At the DFT-r2SCAN level, La3Li2Sn2 (Immm) (-1.2% biaxial strain in the (001) plane) shows a DOS within ~0.2 eV of E_F of 0.915 states/eV per atom, a strain energy per atom of 2.282 meV/atom and a mean in-plane stress σ_∥ (positive = tensile) of -0.915 GPa.
According to AM05, BiTe (Fm-3m) has a DOS within ~0.2 eV of E_F of 0.746 states/eV per atom and a Fermi velocity averaged over the Fermi surface of 12.58 10⁵ m/s.
According to HISS, HfTiZr4In4 (P4/m) has a DOS within ~0.2 eV of E_F of 0.442 states/eV per atom, a spin polarization near E_F of -4.93 % and a max. atomic spin moment m_s of 1.762 Bohr magnetons.
At the vdW-DF2 level, NiCo6Ge (P-6m2) (+1.5% biaxial strain in (0001), no Poisson relaxation) shows a DOS within ~0.2 eV of E_F of 1.332 states/eV per atom, a spin polarization near E_F of -71.66 %, a max. atomic spin moment m_s of 1.520 Bohr magnetons, a strain energy per atom of 6.106 meV/atom and a mean in-plane stress σ_∥ (positive = tensile) of 5.144 GPa.
At the WC level, NbRu2Al3 (P4/mmm) shows a DOS within ~0.2 eV of E_F of 0.741 states/eV per atom.
At the DFT-r2SCAN level, Zr3Ga3Al2 (Pmmm) shows a DOS within ~0.2 eV of E_F of 0.456 states/eV per atom.
At the AM05 level, ZrCo2Sb2 (P-3m1) shows a DOS within ~0.2 eV of E_F of 0.844 states/eV per atom.
At the rSCAN level, Ca2MgRhO6 (R-3) (ε_biax = -3.6% in the (0001) plane) (remark: not the ground state) shows a DOS within ~0.2 eV of E_F of 0.698 states/eV per atom and a max. atomic spin moment m_s of 0.000 Bohr magnetons.